At the DFT (PBE) level, the (11-20) surface of InGaAlAs3 (P3m1) (4.2 Å film) shows an E$_{surf}$ of 0.4 J m⁻².
At the DFT-LDA level, the FePt$_{2}$Ni (110) surface (Pmmm) (8.6 Å slab) (remark: doubtful: it includes the strain energy of another functional's geometry) shows an E$_{surf}$ of 2.2 J m⁻².